First-principles data

crystal & symmetry & case & functional & substitution energy E$_{sub}$ [eV] \\
\hline
Ag4SiO4 & P42/n & Cr substituting for Si, 1 in 4 & PBEsol & 3.00 \\